First-principles data

[SCAN] ordered Rh3As1.5P0.5 (Fmm2) (remark: doubtful: it includes the strain energy of another functional's geometry): mixing enthalpy with respect to P-4m2 Rh3P2 and P-4m2 Rh3As2 = -1.508 meV atom⁻¹